{"formula": "BaIrPdIn2", "sg": "P4/nmm", "case": "neutral native iridium interstitial, 30-site supercell", "xc": "rev-vdW-DF2", "density of states within about 0.4 eV of the Fermi level [states/eV per atom]": 0.544}
{"formula": "FrLiHgS2", "sg": "I-4m2", "xc": "r2SCAN", "calculated widest gap near the Fermi level [eV]": 1.526, "calculated gap between filled and empty levels [eV]": 1.526}
{"formula": "In2Ga4Te3S3", "sg": "Cm", "case": "sheet, 2 layers", "xc": "r²SCAN+D3(BJ)-ATM", "cleavage energy [J/m2]": 0.3}
{"formula": "Ti2Nb2CN3", "sg": "C2/m", "case": "(0 1 0) surface plane, t_film = 4.6 Å", "xc": "HSE06", "remark": "doubtful: it includes the strain energy of another functional's geometry", "surface energy [J/m2]": 3.0}
{"formula": "Ca2BeN2", "sg": "I4/mmm", "case": "C substituting for N, 1 in 10", "xc": "SevenNet-l3i5+D3(BJ) (machine-learned potential)", "substitution energy [eV]": 4.0}
{"formula": "Ta2Si3C5", "sg": "Cm", "xc": "r2SCAN", "formation energy [eV/atom]": 0.0}
{"formula": "La2Nb2O5S2", "sg": "I4/mmm", "xc": "PBEsol", "bulk modulus [GPa]": 139}
{"formula": "Y3O", "sg": "P6322", "xc": "rMGGAC", "density of states within about 0.4 eV of the Fermi level [states/eV per atom]": 1.117}
{"formula": "Pb2SSe", "sg": "Cm", "case": "neutral interstitial hydrogen atom, 36-site supercell", "xc": "PBEsol", "calculated gap between filled and empty levels [eV]": 0.000}
{"formula": "W2RuCuAl4", "sg": "Pmm2", "case": "neutral copper vacancy, 32-atom simulation cell, with respect to the elemental phases", "xc": "PBEsol", "formation energy [eV]": 1.3}
{"formula": "InGaZnO4 (IGZO)", "sg": "R3m", "case": "vanadium-on-indium substitution, substituted fraction x = 1/4", "xc": "DD-r²SCANH", "calculated gap between filled and empty levels [eV]": 3.570, "net spin moment of the cell [μB]": 2, "largest spin moment on one atom [μB]": 1.723}
{"formula": "PtSbSe", "sg": "Pmn21", "xc": "PBEsol", "bulk modulus [GPa]": 113}